- a-InGaZnO4, Ga atom (bonded to 4 O; 3.81 Å from the defect) at an O vacancy holding one H (charge +1; as H on metal; the missing O was bonded to 1 In and 2 Zn; nearest metals Zn at 2.0 Å, In at 2.1 Å, Zn at 2.3 Å, Ga at 2.8 Å and Ga at 3.0 Å): DFT-r2SCAN (remark: not checked against measurements; a learned potential made the glass; without the cell's charged background, about 0.2 eV higher per unit of positive charge; with the core hole its sign may differ) initial-state Ga 1s binding-energy shift (relative to its element's mean in the defect-free film) 0.43 eV, initial-state Ga 1s binding-energy shift (relative to the same atom without the defect) 0.05 eV
- a-Ga2O3, Ga atom (bonded to 5 O; 3.76 Å from the defect) at an O vacancy holding one H (charge -1; as H on metal; the missing O was bonded to 3 Ga; nearest metals Ga at 1.7 Å, Ga at 1.9 Å, Ga at 2.3 Å, Ga at 3.4 Å and Ga at 3.6 Å): DFT-r2SCAN (remark: not checked against measurements; a learned potential made the glass; metals trap two of the electrons, and in HSE06 such forms are almost never as stable as charge +1; without the cell's charged background, about 0.2 eV higher per unit of positive charge; with the core hole its sign may differ) initial-state Ga 1s binding-energy shift (relative to its element's mean in the defect-free film) -0.52 eV, initial-state Ga 1s binding-energy shift (relative to the same atom without the defect) -0.32 eV